Simulation summary

PBEsol on HSE06 bands with spin–orbit coupling run on AlIn2N3 [I-4m2, tetragonal] finished: spherically averaged electron mobility μ_n (300 K) = 1578 cm²/(V s), 300 K electron mobility parallel to the basal plane = 1667 cm²/(V s), μ_e along c at room temperature = 1402 cm²/(V s), 300 K electron mobility averaged within the strain plane = 1667 cm²/(V s), electron mobility μ_⊥ (perpendicular to the strained plane, T = 300 K) = 1402 cm²/(V s), hole mobility at room temperature averaged over x, y and z = 78.45 cm²/(V s)
PBEsol on HSE06 bands with spin–orbit coupling run on ordered In0.25Al0.75As [P-43m, cubic] finished: spherically averaged electron mobility μ_n (300 K) = 347.5 cm²/(V s), hole mobility at room temperature averaged over x, y and z = 145.5 cm²/(V s)
PBEsol on HSE06 bands with spin–orbit coupling run on PSi [P-3m1, trigonal], -2% biaxial strain in the (0001) plane finished: spherically averaged electron mobility μ_n (300 K) = 205.9 cm²/(V s), 300 K electron mobility averaged within the strain plane = 187.4 cm²/(V s), electron mobility μ_⊥ (perpendicular to the strained plane, T = 300 K) = 243.0 cm²/(V s), hole mobility at room temperature averaged over x, y and z = 147.7 cm²/(V s), in-plane averaged hole mobility μ_h (strained plane, T = 300 K) = 37.89 cm²/(V s), mobility of holes along the normal to the strained plane at room temperature = 367.4 cm²/(V s)
PBEsol on HSE06 bands with spin–orbit coupling run on 2H-AgAlO2, +2.25% shear strain between [11-20] and [0001] finished: spherically averaged electron mobility μ_n (300 K) = 100.5 cm²/(V s)
PBEsol on HSE06 bands with spin–orbit coupling run on AuGaHf [F-43m, cubic], +1% biaxial strain in the (001) plane finished: spherically averaged electron mobility μ_n (300 K) = 309.5 cm²/(V s), 300 K electron mobility averaged within the strain plane = 357.5 cm²/(V s), electron mobility μ_⊥ (perpendicular to the strained plane, T = 300 K) = 213.5 cm²/(V s), hole mobility at room temperature averaged over x, y and z = 91.53 cm²/(V s), in-plane averaged hole mobility μ_h (strained plane, T = 300 K) = 86.92 cm²/(V s), mobility of holes along the normal to the strained plane at room temperature = 100.8 cm²/(V s)
PBEsol on HSE06 bands with spin–orbit coupling run on Ge3Si2Sn [I-4m2, tetragonal], -2% uniaxial strain along [001] finished: spherically averaged electron mobility μ_n (300 K) = 561.8 cm²/(V s), longitudinal electron mobility (parallel to stress, 300 K) = 27.25 cm²/(V s), average μ_e perpendicular to the stress direction at room temperature = 829.1 cm²/(V s), hole mobility at room temperature averaged over x, y and z = 1559 cm²/(V s), hole mobility along the stress direction at room temperature = 1619 cm²/(V s), μ_p (⊥ stress, avg., 300 K) = 1529 cm²/(V s)
PBEsol on HSE06 bands with spin–orbit coupling run on wurtzite BeS, -0.75% biaxial strain in the (11-20) plane (remark: doubtful) finished: spherically averaged electron mobility μ_n (300 K) = 597.0 cm²/(V s), 300 K electron mobility averaged within the strain plane = 656.1 cm²/(V s), electron mobility μ_⊥ (perpendicular to the strained plane, T = 300 K) = 478.8 cm²/(V s)
PBEsol on HSE06 bands with spin–orbit coupling run on ordered In0.5Al0.5N [Cm, monoclinic] finished: spherically averaged electron mobility μ_n (300 K) = 858.7 cm²/(V s), hole mobility at room temperature averaged over x, y and z = 57.53 cm²/(V s)